Crystal & Case & Method & Remark & Result \\
\hline
BH adlayer on the Mo(110) surface & in-plane cell area 1.12 nm² & r2SCAN+rVV10//rev-vdW-DF2 & - & adlayer formation energy per adsorbate at 0.9/nm², with gaseous BH$_{3}$ and H$_{2}$ as reference states -1.80 eV; adlayer formation energy per adsorbate at 5.3/nm², with gaseous BH$_{3}$ and H$_{2}$ as reference states -2.07 eV; adlayer formation energy per adsorbate at 8.0/nm², with gaseous BH$_{3}$ and H$_{2}$ as reference states -2.05 eV; adlayer formation energy per adsorbate at 10.7/nm², with gaseous BH$_{3}$ and H$_{2}$ as reference states -2.02 eV; adlayer formation energy per adsorbate at 14.3/nm², with gaseous BH$_{3}$ and H$_{2}$ as reference states -1.98 eV; adlayer formation energy per adsorbate at 16.9/nm², with gaseous BH$_{3}$ and H$_{2}$ as reference states -1.82 eV \\
oxygen vacancy near the a-Al$_{2}$O$_{3}$/a-InGaZnO$_{4}$ interface & 2.4 Å into the amorphous InGaZnO4 from interface 1, total charge +2, reaction: H in the O vacancy + H on a nearby anion → the vacancy + H2 & HISS + transition-state theory with a kT/h prefactor & one path at one site in one model; the reactants have a lower arrangement; not checked against measurements & order of magnitude, log10(k/s⁻¹), of the forward rate with zero-point vibrational energy correction at 125 °C -1.6; order of magnitude, log10(k/s⁻¹), of the forward rate with zero-point vibrational energy correction at 400 °C 4.6 \\
wurtzite GaN with Ca on 8.33% of the cation sites and Ti on 8.33% of the cation sites & stress-free, one quasi-random Ga40Ca4Ti4N48 cell, single domain & HSE06 & the same calculation in r2SCAN+rVV10 missed its lab check & 33 component of the piezoelectric strain tensor d 5.1 pm/V; 31 component of the piezoelectric strain tensor d -1.9 pm/V; 15 component of the piezoelectric strain tensor d -3.2 pm/V; effective d33,f of a film clamped by its substrate, along c 3.79 pm/V \\
[Sb(C$_{3}$H$_{2}$O$_{4}$)(OH)(H$_{2}$O)] dissolved in water & seesaw, singlet, ligand bound by 2 carboxyl O; ligand, in any protonation state: malonate & B3LYP-D4/C-PCM with no outer waters & - & maximum harmonic frequency ω$_{max}$ 3810 cm⁻¹ \\
a-InGaZnO$_{4}$ model prepared by cooling at 270 K/ps & Zn atom (bonded to 4 O; 3.58 Å from the defect) at an O vacancy (charge 0; the missing O was bonded to 1 In and 2 Zn; nearest metals Zn at 1.7 Å, Zn at 1.7 Å, In at 2.5 Å, Ga at 3.6 Å and Zn at 3.6 Å) & LAK on r2SCAN geometries & such values missed their lab check; a learned potential made the glass & ⁶⁷Zn NQCC (C_Q) 24.5 MHz \\
lone Sb adatom on a suspended 1H-MoS$_{2}$ sheet, one layer thick, with a 21.8° tilt boundary of pentagons and heptagons with S-S bonds & - & HSE06+rVV10 on r2SCAN+rVV10 geometries & not checked against measurements & out-of-plane migration barrier through the layer from the landing site 1.00 eV \\
pristine Ru(0001) compared with an amorphous Si$_{3}$N$_{4}$ surface carrying 4.3 NH$_{2}$ and 4.3 NH groups per nm² & initial uptake of bis(2,4-dimethylpentadienyl)ruthenium after the inhibitor (dimethylamino)trimethylsilane (100 Pa; a layer with a one-molecule gap in each cell wherever it stays), under 10 Pa of precursor & transition-state theory on optB88-vdW//r2SCAN+rVV10 (no better than guessing on published processes) & r2SCAN+rVV10 missed its lab check on sticking probabilities; first steps on ideal surfaces, not a film's selectivity; one patch of a glass that a learned potential made; the slab has a lower form; this approach missed its lab check on selectivity; uptake on Ru(0001) may be too high & log10 uptake rate on Ru(0001) minus log10 uptake rate on Si$_{3}$N$_{4}$ at 150 °C 10.4; log10 uptake rate on Ru(0001) minus log10 uptake rate on Si$_{3}$N$_{4}$ at 250 °C 8.1; log10 uptake rate on Ru(0001) minus log10 uptake rate on Si$_{3}$N$_{4}$ at 350 °C 6.8 \\
free-standing rhombohedral (R3) HfO$_{2}$(111) slab with 5 cation layers & 5.1 × 5.1 × 5.1 Å cell setting, bare surfaces identified by the as-cleaved polarization direction & r2SCAN+rVV10 & not checked against measurements & energy of the parent bulk crystal relative to the bulk monoclinic (P21/c) phase 189.1 meV per cation \\
interstitial O in amorphous Ga-Zn oxide (Ga:Zn = 2:1) & at a site where it rests at charge 0 as a peroxide ion, with O bonded to Ga at 1.89 Å, Zn at 2.22 Å, and O bonded to Ga at 1.86 Å, Zn at 2.05 Å & HSE06 & a learned potential made the glass; not checked against measurements, and a related check on crystals missed; a single hole may be bound too weakly; one site in one model & (0/−) thermodynamic transition level below the conduction band edge 1.35 eV; (−/2−) thermodynamic transition level below the conduction band edge 1.99 eV; (0/−) thermodynamic transition level above the valence band edge 1.95 eV; (−/2−) thermodynamic transition level above the valence band edge 1.32 eV \\
perovskite BaTiO$_{3}$ with 7 Ti replaced by Sn in a supercell of 8 formula units & one quasi-random cell, stress-free, space group Pm-3m, pseudocubic axes a ≤ b ≤ c & r2SCAN+rVV10 & not checked against measurements & lattice parameter a 4.104 angstrom; unit-cell dimension b 4.104 angstrom; lattice parameter c 4.104 angstrom; cell volume per formula unit 69.14 Å³; average cation–anion–cation bond angle between linked octahedra 180.0 ° \\
surface reaction OH_ad → H_ad + O_ad on the mixed Ru–Si termination of RuSi(110) (structure type CsCl) & - & r2SCAN+rVV10//rev-vdW-DF2 & the same calculation in rev-vdW-DF2 missed its lab check & barrier height from the adsorbed reactant to the transition state 1.14 eV \\
clean TiN(100) versus amorphous SiO$_{2}$ with a surface OH density of 4.1 per nm² & initial uptake of bis(cyclopentadienyl)ruthenium after the inhibitor butylphosphonic acid (100 Pa; a layer with a one-molecule gap in each cell wherever it stays), under 10 Pa of precursor & transition-state theory on optB88-vdW//r2SCAN+rVV10 (no better than guessing on published processes) & r2SCAN+rVV10 missed its lab check on sticking probabilities; first steps on ideal surfaces, not a film's selectivity; one patch of a glass that a learned potential made; the limits are for a further step that takes 1 s or no time; the slab has a lower form; this approach missed its lab check on selectivity; uptake on TiN(100) may be too low & lower limit of log10 of the uptake rate on TiN(100) over that on SiO$_{2}$ at 150 °C -26.9; upper limit of log10 of the uptake rate on TiN(100) over that on SiO$_{2}$ at 150 °C -12.7 \\
SiClF3 adsorbed on Si-terminated hexagonal MoSi2(10-11) & - & detailed balance with unit sticking on rev-vdW-DF2 & this method missed its lab check on binding energies & log10 of the desorption rate constant in s⁻¹ at 200 °C 13.2; log10 of the desorption rate constant in s⁻¹ at 300 °C 13.6; log10 of the desorption rate constant in s⁻¹ at 400 °C 13.7 \\
β-Si$_{3}$N$_{4}$(0001) surface with 6.0 NH$_{2}$ and 6.0 NH groups per nm² & C atom (in C8H8O2Ru; bonded to H, 2 C and Ru; C-C 1.42 to 1.43 Å, C-Ru 2.16 Å; one of 2 alike) of the adsorbed product of the step Ru(chd)(CO)3 → Ru(chd)(CO)2* + CO (chd = 1,3-cyclohexadiene), 0.67 nm⁻² coverage & HSE06 ΔSCF on r2SCAN+rVV10 geometries & not checked against measurements; the product may have lower forms & core-level C 1s binding-energy shift (relative to C bonded to H, 2 C and Ru in gaseous Ru(chd)(CO)3, 1.43, 1.51 and 2.22 Å from its heavy neighbours) -1.15 eV \\
Mo(CO)6 on 1 ML H-capped Si(110) (one H atop each top Si) & intact molecule, surface coverage 0.80 nm^-2 & HSE06-D3//r2SCAN+rVV10 & not checked against measurements & E$_{ads}$ (negative for stable adsorption) -0.42 eV \\
Cr-doped monoclinic Hf$_{0.5}$Zr$_{0.5}$O$_{2}$ (P21/c) with Cr on 12.5% of cation sites and charge-compensating vacancies on 3.12% of O sites & fully relaxed, single Hf$_{14}$Zr$_{14}$Cr$_{4}$O$_{62}$ SQS & PBEsol & - & direction-averaged clamped-strain static permittivity 18.9; lowest principal static dielectric constant at constant strain 15.9; intermediate principal value of the clamped static dielectric tensor 19.4; largest principal low-frequency dielectric constant, clamped (fixed strain) 21.4 \\
polar orthorhombic (Pca21) ZrO2 with N on 3.12% of the anion sites and compensating vacancies on 1.56% of the O sites & (111) film at +2% biaxial strain, Zr32O61N2 cell & r2SCAN+rVV10 & - & mean Zr charge state from Bader partitioning, positive for electron loss 2.67 e; mean O charge state from Bader partitioning, positive for electron loss -1.35 e; mean N charge state from Bader partitioning, positive for electron loss -1.69 e \\
polar orthorhombic (Pca21) Hf0.5Zr0.5O2 with Mg on 3.12% of the cation sites and W on 3.12% of the cation sites & stress-free, one quasi-random Hf15Zr15MgWO64 cell, single domain, axis 1 the long one and 3 along the polarization as counted from fluorite & PBEsol & not checked against measurements & stiffness coefficient C11 351 GPa; stiffness coefficient C22 375 GPa; stiffness coefficient C33 365 GPa; stiffness coefficient C23 123 GPa; stiffness coefficient C13 104 GPa; stiffness coefficient C12 137 GPa \\
In-Ga-O in the amorphous phase (In:Ga at. ratio 1:1) & O atom (neighbours Ga at 1.81 Å (which has 4 O), In at 2.08 Å (5 O), In at 2.20 Å (6 O); 2.58 Å from the defect) at interstitial H (charge -1; as H on metal; nearest metals In at 1.8 Å, Ga at 2.7 Å, In at 2.8 Å, Ga at 2.9 Å and Ga at 3.1 Å) & r2SCAN & not checked against measurements; a learned potential made the glass; usually not the lowest form at this charge; without the cell's charged background, about 0.2 eV higher per unit of positive charge; with the core hole its sign may differ & initial-state O 1s core-level binding energy shift relative to the O average in the defect-free film -0.43 eV; ΔE$_{B}$(O 1s, initial state) with respect to the same site in the defect-free cell -0.39 eV \\
Nb,N-codoped polar orthorhombic HfO$_{2}$ (Pca2₁) with Nb on 12.5% of cation sites and N on 6.25% of anion sites & fully relaxed, one Hf$_{28}$Nb$_{4}$O$_{60}$N$_{4}$ special quasirandom structure (SQS), single-domain, x_1 along the long axis and x_3 along P, with P referenced to fluorite & HSE06 & not checked against measurements & stiffness coefficient C11 369 GPa; stiffness coefficient C22 426 GPa; stiffness coefficient C33 423 GPa; stiffness coefficient C23 137 GPa; stiffness coefficient C13 102 GPa; stiffness coefficient C12 136 GPa \\
cyclo[CH(SiI$_{2}$)CHCHCHCH](ad) → Cp(ad) + SiI$_{2}$(ad) on Ni$_{2}$Si(100) (δ phase, Ni-terminated, b < a < c) & - & RPBE//rev-vdW-DF2 & not checked against measurements; a bond is so stretched that an adsorbate may be little more than its pieces & reaction energy at infinite separation of the adsorbed species 0.10 eV \\
overall reaction Ta(CH$_{3}$)$_{3}$Cl$_{2}$(g) + 3 Al(CH$_{3}$)$_{3}$(g) = Al$_{3}$Ta(s) + 5 C$_{2}$H$_{6}$(g) + 2 CH$_{3}$Cl(g) & - & optB88-vdW//rev-vdW-DF2 & this method missed its lab check, putting depositions too far uphill & E$_{elec}$(products) − E$_{elec}$(reactants) -2.14 eV; reaction free energy at 200 °C with each gas at 1 bar -2.22 eV; reaction free energy at 300 °C with each gas at 1 bar -2.32 eV; reaction free energy at 400 °C with each gas at 1 bar -2.39 eV \\
CH$_{2}$CHCHC* → CHCHCHC* + H* on the Si-terminated Mo$_{3}$Si(110) surface & - & optB88-vdW//rev-vdW-DF2 & the same calculation in rev-vdW-DF2 missed its lab check & barrier height from the adsorbed reactant to the transition state 0.82 eV \\
chlorine-covered germanium (110) surface & reaction P(SiH3)3(g) + Cl* → P(SiH3)2* + SiH3Cl(g) (exchange with a surface group; the two bonds swap partners) at a surface Ge atom, A = 1.36 nm² per surface cell & ωB97M-V//r2SCAN+rVV10 with a CCSD(T) cluster correction & not checked against measurements; includes the strain of a crowded layer & E$_{ads}$ before reaction (negative = bound) -0.46 eV; E$_{rxn}$ (separated products vs. separated reactants) -0.21 eV; reaction energy ΔE, separated reactants → adsorbed products (before desorption) 1.58 eV \\
gaseous GeCl3(NMe2) & name: trichloro(dimethylamino)germane & binary-encounter-Bethe (BEB) theory on Hartree-Fock orbitals with an ωB97M-V threshold & not checked against measurements & total ionization cross section at an incident electron energy of 70 eV 18.9 Å²; total ionization cross section at an incident electron energy of 100 eV 18.3 Å²; total ionization cross section at an incident electron energy of 200 eV 14.4 Å²; total ionization cross section at an incident electron energy of 500 eV 8.35 Å²; total ionization cross section at an incident electron energy of 1000 eV 5.03 Å² \\
substitutional Ti on the Ta site in amorphous Ru$_{37}$Ta$_{37}$N$_{26}$ & site average & RPBE on r2SCAN geometries & not checked against measurements; a learned potential made the glass; only 2 sites gave a value & energy of substitution with Ti and Ta chemical potentials taken from the bulk elements -0.63 eV \\
the reaction SiClCH3* → SiCH3* + Cl* on Si-terminated ZrSi2(021) (axes c < a < b) & - & rev-vdW-DF2 & not checked against measurements & reaction energy at infinite separation of the adsorbed species -0.75 eV \\
clean Ru(0001) & RuO4 adsorbed on a full inhibitor layer of butylphosphonic acid (bound by BuPO3H2 → PC4H10O3* + ½ H2; 5.7 per nm²), 10 Pa gas pressure, 1.57 nm² cell & transition-state theory on r2SCAN+rVV10 & not checked against measurements; each molecule is taken to wait as the bound ion; the adsorbed precursor is ionized, so this holds only at about one per cell; the reference layer relaxed to a lower form; with estimated vibrations & log10(equilibrium coverage) of the molecularly adsorbed species at 250 °C, as a fraction of sites and with reactions neglected -1.3 \\
the gas-phase dissociative ionization e⁻ + Fe(chd)(CO)2 → Fe(CO)2⁺ + chd + 2 e⁻ & chd: 1,3-cyclohexadiene & B2GP-PLYP-D3(BJ)//ωB97X-D3(BJ) & not checked against measurements; a ground state's spin is unsure & thermochemical onset at 0 K 9.33 eV \\
isolated system of one neutral manganese atom and one neutral niobium atom & lowest state found, E(AB) − E(A) − E(B) & scalar-relativistic PBE0 & not checked against measurements & interaction potential at an internuclear distance of 0.25 Å 10458.9 eV; interaction potential at an internuclear distance of 0.3 Å 6889.8 eV; interaction potential at an internuclear distance of 0.35 Å 4583.5 eV; interaction potential at an internuclear distance of 0.4 Å 3187.6 eV; interaction potential at an internuclear distance of 0.45 Å 2287.3 eV; interaction potential at an internuclear distance of 0.5 Å 1671.5 eV \\
amorphous In-Ga-Zn-O (In:Ga:Zn = 10:1:1) & O atom (bonded to 2 In and 1 Ga; 2.94 Å from the defect) at an O vacancy (charge +2; the missing O was bonded to 2 In and 1 Zn; nearest metals In at 2.1 Å, Zn at 2.2 Å, In at 2.6 Å, In at 3.3 Å and In at 3.4 Å) & LAK on r2SCAN geometries & such values missed their lab check; a learned potential made the glass & oxygen-17 quadrupolar coupling C_Q 4.23 MHz \\
amorphous In-Zn oxide (In:Zn = 1:5) & O vacancy (charge +1; the missing O was bonded to 4 Zn; nearest metals Zn at 1.9 Å, Zn at 1.9 Å, Zn at 2.0 Å, Zn at 2.1 Å and Zn at 3.5 Å) & r2SCAN & not checked against measurements; a learned potential made the glass; it may ionize in a larger cell; this form is never the stable one in HSE06 & standard deviation of the full EPR spectrum due to In, Ga and H hyperfine splittings 9.7 mT; rms width of the whole ESR spectrum from In, Ga and H hyperfine coupling with the dominant nucleus omitted 8.0 mT; participation ratio (PR) of the spin density as a fraction of a roughly 150-atom cell 0.113 \\